Calculated properties

Ir$_4$Pd$_4$Ge$_3$Si$_5$ in No. 6
functional: GGA-PBE
electronic DOS in a window of about ±0.4 eV centered on the Fermi energy: 0.260 states/eV per atom

HfZr$_3$C$_4$ in No. 65, yttrium-for-hafnium substitution (Y$_{\mathrm{Hf}}$), 1-in-4 doping, with -2.4% equibiaxial strain parallel to (110)
functional: r2SCAN meta-GGA
electronic DOS in a window of about ±0.4 eV centered on the Fermi energy: 0.144 states/eV per atom

D023 HfAl3 in I4/mmm
functional: GGA-PBEsol
electronic DOS in a window of about ±0.4 eV centered on the Fermi energy: 0.282 states/eV per atom

Th$_3$Al$_2$ in No. 127, strontium-for-thorium substitution (Sr$_{\mathrm{Th}}$) (14-fold site), 1/18 substitution
functional: r2SCAN meta-GGA
remark: doubtful: the cell's symmetry or starting geometry may have kept it from a lower structure
electronic DOS in a window of about ±0.4 eV centered on the Fermi energy: 1.023 states/eV per atom

WSi$_3$C$_4$ in No. 156
functional: r2SCAN meta-GGA
electronic DOS in a window of about ±0.4 eV centered on the Fermi energy: 0.178 states/eV per atom

Hf2ZrCN2 in P3m1, neutral Hf vacancy (next to 3 C and 3 N), 24-atom cell
functional: RPBE
electronic DOS in a window of about ±0.4 eV centered on the Fermi energy: 0.161 states/eV per atom

WTi$_3$C$_4$ in No. 166
functional: r2SCAN meta-GGA
electronic DOS in a window of about ±0.4 eV centered on the Fermi energy: 0.258 states/eV per atom

Ge$_7$Si in No. 146
functional: GGA-PBEsol
electronic DOS in a window of about ±0.4 eV centered on the Fermi energy: 0.192 states/eV per atom

CsO$_2$ in No. 139, neutral missing cesium atom (V$_{\mathrm{Cs}}$), 24-atom supercell at -2% (001) epitaxial strain
functional: DFT-LDA
electronic DOS in a window of about ±0.4 eV centered on the Fermi energy: 1.505 states/eV per atom

BiMoN3, sheet
functional: GGA-PBE
electronic DOS in a window of about ±0.4 eV centered on the Fermi energy: 0.148 states/eV per atom

TaMo in No. 221
functional: GGA-PBE
electronic DOS in a window of about ±0.4 eV centered on the Fermi energy: 0.719 states/eV per atom
isotropic shear modulus μ (Hill approximation): 78.45 GPa
Young's modulus (Voigt–Reuss–Hill average): 211.3 GPa
mixing energy relative to Mo and Ta in the Im$\bar{3}$m structure: -187.2 meV/atom
VRH Poisson's ratio: 0.347
v$_L$ (polycrystal): 4.948 km/s

Ta$_5$B$_6$ in No. 65, nitrogen-for-boron substitution (N$_{\mathrm{B}}$) (site 3 of 3), 16.7% N-doped
functional: r2SCAN meta-GGA
electronic DOS in a window of about ±0.4 eV centered on the Fermi energy: 0.256 states/eV per atom